First-principles data

Calculations on the decomposition of chemisorbed or physisorbed CH₂ to surface-bound CH and H on Al/Co-terminated CoAl(110) with rev-vdW-DF2 yield a C-H distance in the transition state (breaking bond) of 1.50 Å, a magnitude of the transition state's imaginary frequency (rigid slab) of 672 cm-1, a net Bader charge on the adsorbate in the transition state of -0.82 e and a zero-point correction to the forward barrier of -0.06 eV. Calculations on Mo(CH₂CHCH₂)₃* → Mo(CH₂CHCH₂)₂* + CH₂CHCH₂* on Mo(110) with optB88-vdW//rev-vdW-DF2 (remark: the same calculation in rev-vdW-DF2 missed its lab check) yield an activation barrier from the adsorbed reactant of 0.08 eV. With HSE06 on r2SCAN geometries, we obtain for an O atom (bonded to 2 In and 1 Ga; 3.38 Å from the defect) at interstitial H (charge -1; as a hydroxyl; nearest metals In at 2.5 Å, In at 2.8 Å, In at 2.8 Å, Ga at 2.8 Å and Zn at 2.9 Å) in a-In–Ga–Zn–O with cation ratio In:Ga:Zn = 10:1:1 (remark: such values missed their lab check; a learned potential made the glass; it may ionize in a larger cell; metals trap two of the electrons, and in HSE06 such forms are almost never as stable as charge +1; includes a lasting rearrangement of the glass) a quadrupole coupling C_Q of ¹⁷O of 5.15 MHz. Calculations on the reaction in which HF₂⁻, accompanied by NH₄⁺, splits the Si–N bond of the silicon nitride model fragment SiF₃-N(SiH₃)₂ in an aqueous medium (with 3 extra water molecules treated explicitly, 1 mol L⁻¹ preassembled etchant, via an associative pathway) with PBE0-D3(BJ)/SMD//B3LYP-D4 (remark: this method missed its lab check) yield a Gibbs energy of the reactant complex relative to the separated reactants (25 °C) of 34.2 kJ/mol, a Gibbs energy of the first intermediate relative to the separated reactants (adduct, 25 °C) of -14.6 kJ/mol, a Gibbs energy of the second transition state relative to the separated reactants (Si-F forms and H transfer, 25 °C) of 20.1 kJ/mol, a Gibbs energy of the second intermediate relative to the separated reactants (adduct, 25 °C) of 7.8 kJ/mol, a Gibbs energy of the third transition state relative to the separated reactants (2 H transfers, 25 °C) of 8.7 kJ/mol and a Gibbs energy of the third intermediate relative to the separated reactants (adduct, 25 °C) of -45.7 kJ/mol. With transition-state theory on HSE06-D3(BJ)//r2SCAN+rVV10, we obtain for the reaction pyridine → C5H5N(H)* (in which the surface's O-H bond parts, with what it took from the surface in brackets) on amorphous Ta₂O₅ film surface with an areal OH density of 4.7/nm² (1.27 nm² periodic slab, gas held at 10 Pa) (remark: r2SCAN+rVV10 missed its lab check on sticking probabilities; from a constrained structure, not a true saddle; one patch of a glass that a learned potential made; the product can fall back, so it assumes a further step that takes 1 s; the product isn't quite the equation's; the slab has a lower form; with estimated vibrations) a log10 of the net rate per site in s⁻¹, ignoring competing reactions (150 °C) of -3.4, a log10 of the net rate per site in s⁻¹, ignoring competing reactions (250 °C) of -2.9, a log10 of the net rate per site in s⁻¹, ignoring competing reactions (350 °C) of -3.7 and a log10 of the net rate per site in s⁻¹, ignoring competing reactions (450 °C) of -5.1. Calculations on Zn on In's site next to a vacancy of O in bixbyite In2O3 (space group Ia-3) (charge +1, on the In site with 6 O at 2.13 to 2.23 Å, atom: In with 5 O at 2.09 to 2.15 Å, 2.4 Å from the defect) with PBEsol ΔSCF on r2SCAN geometries (remark: such values missed their lab check, which had only other elements) yield a core-level In 3d binding-energy shift (relative to the same site in the perfect crystal) of 0.78 eV and a core-level In 3d binding-energy shift (relative to the mean over In's sites in the perfect crystal) of 0.75 eV. Calculations on the aqueous conversion of [Cr(C2H4O7P2)(H2O)4]⁻ (octahedral, quartet, ligand bound by 2 phosphoryl O, protonated at alcohol O) to [Cr(C2H4O7P2)(H2O)3]⁻ (octahedral, quartet, ligand bound by 1 alcohol O and 2 phosphoryl O, protonated at phosphoryl O) (balanced by liquid water; ligand, in any protonation state: 1-hydroxyethane-1,1-diphosphonate) with ωB97M-V/SMD//B3LYP-D4 with no outer waters (remark: not checked against measurements) yield a standard Gibbs energy change at 25 °C of -1.1 kJ/mol. Calculations on the gas-phase dissociative electron attachment e⁻ + TeO2F2 → TeOF2 + O⁻ with PBE0-D3(BJ)//ωB97X-D3(BJ) (remark: not checked against measurements) yield a thermochemical threshold energy at 0 K of 0.39 eV. With HSE06, we obtain for the fluorine-vacancy pair (FO–VO) in monoclinic HfO₂ (charge state 0, total spin 1/2, O sites with CN = 4 (avg. O–Hf 2.20 Å) and CN = 3 (avg. 2.08 Å), point group ≈ C1) a net spin on all the F atoms of 0.05 electrons, a net spin on all the Hf atoms of 0.70 electrons and a net spin on all the O atoms of 0.25 electrons. Calculations on a C atom (bonded to 3 H and N; one of 2 alike) of intact adsorbed 1,3-dimethylimidazol-2-ylidene on am-SiO₂ with a surface OH concentration of 4.1 per nm² (0.69 nm⁻² coverage) with r2SCAN ΔSCF on r2SCAN+rVV10 geometries (remark: its lab check passed, but had no case like this; one small patch, and a learned potential made the glass; the surface is metastable, as it has a lower form; at best metastable, as a reacted form is lower) yield a core-level C 1s binding energy (from the vacuum level of the adsorbate-free surface, calibrated to one measured line) of 292.23 eV. With r2SCAN + SOC, we obtain for LiAg2Al (space group Fm-3m) (remark: not checked against measurements) a product ρλ of resistivity and mean free path (constant mean free path) of 8.82 ×10⁻¹⁶ Ω m². Calculations on a V_O filled by two H in amorphous In-Ga-Zn-O, In:Ga:Zn = 4:2:3 with HSE06 (relaxed in HSE06) (remark: a learned potential made the glass; not checked against measurements; in r2SCAN it would probably ionise first at some sites; a larger cell would probably lower r2SCAN's barrier at some sites) yield a standard deviation over sites of the lowest single-hop barrier (charge 0, from two H on metals to one H on metal and a hydroxyl) of 0.44 eV.